Computed values

Within PBEsol+SOC, Zr2Cu2GaAl (P-6m2) (on the lattice of Zr2Pt2GaAl) is found to have a density of states within about 0.2 eV of the Fermi level of 0.744 states/eV per atom.